Simulation summary

Within MACE-MPA-0 (machine-learned potential), a neutral oxygen-site vacancy (3-fold site) in ordered In$_{0.5}$Ga$_{0.5}$AlO$_3$ (space group R3) (40-atom cell, from the pure elements) is found to have a formation energy E$_f$ of 6.07 eV.